Mg at the Σ5 (210)/[001] symmetric tilt GB in body-centred cubic Mo (replacing Mo at the most open boundary site, coverage of one solute atom per 0.89 nm²) was studied in r²SCAN (remark: this method missed its lab check), where its segregation energy from a substitutional site in bulk Mo (negative if bound) equals -0.64 eV.